Simulation summary

When YAg2Au2In [Imm2] is calculated with LDA (remark: doubtful: the cell and its end members may not have kept one structure), the energy of mixing from YAg4In and YAu4In in the F-43m structure is -33.89 meV/atom.